Simulation summary

r²SCAN on r²SCAN+rVV10 geometries gives the reaction Si-O + H2O → Si-OH + H-O of one molecule with one Si-O bond in amorphous phase of HfSiO4 (for one 1.65 Å Si–O bond chosen for a low-energy transition state, attacked Si bonded to 4 O, leaving O bonded to 1 Si and 2 Hf at 102° and 127° to that bond) (remark: barely checked against measurements; a learned potential made the glass; other bonds change too; probably about 0.2 eV too low, to judge by coupled cluster on molecules; the search is unsure in glasses with a metal; the highest of 2 saddles; includes the molecule's move from another atom, where it may react more easily; the attacked bond doesn't fully break; a higher saddle may lie on the way) an activation energy relative to the molecule's lowest-energy state next to the bond of 0.35 eV.

rev-vdW-DF2 predicts that a (110)-oriented surface of tantalum trialuminide [#139] (outer planes as cut: AlTa/Al2/AlTa/Al2 at depths of 0.0/1.4/2.7/4.1 Å, axes: 3.8 × 3.8 × 8.6 Å) (remark: not checked against measurements) has a surface energy per unit area (at mid-range chemical potentials) of 2.77 J m-2, a surface energy per unit area (Al-poor limit) of 2.65 J m-2 and a surface energy per unit area (Al-rich limit) of 2.90 J m-2.

PBEsol ΔSCF on r²SCAN+rVV10 geometries predicts that a Cl atom (in Cl3Ti; bonded to Ti) of the adsorbed product of the step O-H* + TiCl4 → O-TiCl3* + HCl on hydroxylated m-HfO2(-111) with terminal and bridging OH coverages of 2.3 and 2.3 nm⁻² (surface coverage 0.76 nm⁻²) (remark: not checked against measurements; the product may have lower forms) has a Cl 2p3/2 binding energy shift relative to Cl bonded to Ti in gas-phase TiCl4 of -2.78 eV.

RPBE gives the Si self-interstitial (Si_i) in dizirconium silicide [#140] (remark: the same calculation in r2SCAN missed its lab check on diffusion in compounds) a c-axis migration barrier of 0.40 eV and an activation enthalpy for diffusion parallel to c, ΔHf + ΔHm, at stoichiometry and 300 °C of 4.13 eV.

transition-state theory on HSE06-D3(BJ)//r²SCAN+rVV10 gives HfI4 adsorbed on amorphous Ta2O5 with 4.7 OH/nm² (1.27 nm² surface unit cell) (remark: not checked against measurements; includes a surface proton's move; one patch of a glass that a learned potential made; the slab has a lower form) an Arrhenius activation energy of molecular desorption at 250 °C of 2.96 eV, a lg(k_des/s⁻¹), molecular desorption, T = 150 °C of -17.3, a lg(k_des/s⁻¹), molecular desorption, T = 250 °C of -10.5, a lg(k_des/s⁻¹), molecular desorption, T = 350 °C of -6.0 and a lg(k_des/s⁻¹), molecular desorption, T = 450 °C of -2.7.

r²SCAN gives an O atom (neighbours Zn at 1.98 Å (which has 3 O), Zn at 2.09 Å (5 O), In at 2.20 Å (6 O), In at 2.23 Å (5 O); 2.45 Å from the defect) at an O vacancy (charge 0; the missing O was bonded to 3 In and 1 Zn; nearest metals In at 1.7 Å, Zn at 1.8 Å, In at 2.2 Å, In at 3.0 Å and In at 3.3 Å) in amorphous In-Zn-O with In:Zn = 2:1 (remark: such values missed their lab check; a learned potential made the glass; it may ionize in a larger cell; the sign means little, as η is near 1) a ¹⁷O QCC (C_Q) of -3.39 MHz and an EFG tensor asymmetry of 1.

r²SCAN predicts that a Zn atom (neighbours O at 1.89, 1.95, 2.07 and 2.30 Å; H at 1.79 Å; nearest metal Ga at 2.79 Å; 1.79 Å from the defect) at interstitial H (charge 0; as H on metal; nearest metals Zn at 1.8 Å, In at 2.4 Å, Zn at 2.5 Å, In at 2.9 Å and Ga at 3.2 Å) in InGaZnO4 in a low-density amorphous state at 5.53 g/cm³ (remark: a learned potential made the glass; the isotropic part lacks core polarization; this form is never the stable one in HSE06) has a Fermi contact term a_iso for ⁶⁷Zn of -71.5 MHz, a smallest-magnitude principal value of the ⁶⁷Zn hyperfine tensor of -59.5 MHz, an intermediate-magnitude principal value of the ⁶⁷Zn hyperfine tensor of -67.4 MHz and a largest-magnitude ⁶⁷Zn A-tensor principal component of -87.6 MHz.

rev-vdW-DF2//r²SCAN+rVV10 gives the ligand transfer F* + SiHCl(CH3)2 → H* + SiFCl(CH3)2, which hands H to a top Al atom (originally bonded to 2 O and 2 F) on amorphous Al2O3 with 7.2 F/nm² (surface unit cell of 1.11 nm²) (remark: r2SCAN+rVV10 missed its lab check on barriers; one patch of a glass that a learned potential made; the barrier may be largely the molecule's release from another site; the surface is metastable, as it has a lower form) an E(TS) − E(adsorbed state) of 1.16 eV, a transition-state energy relative to the separated reactants of 0.38 eV, an Ea,rev (from the adsorbed products) of 0.57 eV and an effective barrier including desorption, defined as the largest rise from any state to a later state of 1.16 eV.

r²SCAN predicts that the Σ67 (337)[1-10] symmetric tilt grain boundary in rock-salt ZrN (remark: not checked against measurements; a lower structure may exist; may depend on the cell's size) has a work of separation per unit area of 2.64 J m-2.

r²SCAN predicts that W diffusion via vacancies in titanium [#194] (on the Ti sublattice, in a pair with one Ti vacancy) (remark: not checked against measurements; a lower path may be missing) has a migration barrier within the (001) plane of 0.61 eV, an upper bound on the 3D migration barrier of 0.63 eV and a highest saddle-point energy for solute jumps, relative to the most stable solute–vacancy pair of 0.61 eV.

r²SCAN-D4//ωB97X-D3(BJ) gives the ionizing collision of an electron with a free BFI2 molecule producing BFI + I⁺ + 2e (remark: not checked against measurements) a 0 K thermochemical threshold energy of 13.67 eV.

r²SCAN + T-matrix and Boltzmann transport gives interstitial H in zinc-blende InAs [F-43m] (charge +1, no free-carrier scattering, 1e20 defects/cm³) (remark: this method missed its lab check on dopants that give free carriers; the defect's scattering is probably a little low; the host's gap nearly or wholly closes in this functional; rough, as an atom is too loosely held to be harmonic) a lattice thermal conductivity (LTC) at T = 200 K of 17.1 W/mK, a lattice thermal conductivity (LTC) at T = 400 K of 9.69 W/mK and a lattice thermal conductivity (LTC) at T = 600 K of 6.71 W/mK.

optB88-vdW//rev-vdW-DF2 predicts that CH2CHCCH(ads) on CoAl(110) with Al/Co termination (remark: the same calculation in rev-vdW-DF2 missed its lab check on binding energies) has a ΔG of adsorption at 200 °C and a pressure of 10 Pa, harmonic adsorbate model of -1.41 eV, a ΔG of adsorption at 300 °C and a pressure of 10 Pa, harmonic adsorbate model of -1.10 eV and a ΔG of adsorption at 400 °C and a pressure of 10 Pa, harmonic adsorbate model of -0.80 eV.

HSE06 (partly with r²SCAN force constants) + T-matrix and Boltzmann transport gives As on Ga's site in α-Ga2O3 [R-3c] (neutral, 1e20 defects/cm³) (remark: the same calculation in r2SCAN missed its lab check) a mean inverse phonon lifetime at 1.5 THz from defect-induced force-constant changes alone of 3.5 ns⁻¹, a mean inverse phonon lifetime at 2 THz from defect-induced force-constant changes alone of 24 ns⁻¹, a mean inverse phonon lifetime at 3 THz from defect-induced force-constant changes alone of 88 ns⁻¹, a mean inverse phonon lifetime at 4 THz from defect-induced force-constant changes alone of 79 ns⁻¹, a mean inverse phonon lifetime at 6 THz from defect-induced force-constant changes alone of 41 ns⁻¹ and a mean inverse phonon lifetime at 8 THz from defect-induced force-constant changes alone of 67 ns⁻¹.

r²SCAN ΔSCF gives an O atom (neighbours Zn at 1.98 Å (which has 5 O), Zn at 1.99 Å (5 O), Zn at 2.00 Å (5 O), In at 2.12 Å (5 O)) in amorphous oxide with a metal composition of In:Ga:Zn = 5:1:6 (undefected host, quenched structure no. 4) (remark: not checked against measurements; a learned potential made the glass) a ΔBE(O 1s) relative to the O mean in the defect-free film of 0.12 eV.

r²SCAN+rVV10 gives tetragonal (P4mm) BaTiO3(001) sandwiched between RuO2-terminated SrRuO3(001) electrodes under short-circuit conditions (21 cation planes thick, ending in BaO, cubic perovskite SrRuO3 strained to fit the film, abrupt single-domain model, at the interface that the polarization points away from) (remark: not checked against measurements) an interlayer spacing between the last cation layer of the film and the first electrode layer of 2.07 Å, an interface-plane rumpling on the electrode side of 0.09 Å, a Bader charge per unit area of the electrode half nearer the interface of -1.05 e/nm², an average net charge on the film's outermost oxygen atoms from Bader analysis of -1.17 e and a furthest extent of the film's oxygen beyond its last cation layer towards the electrode of 0.05 Å.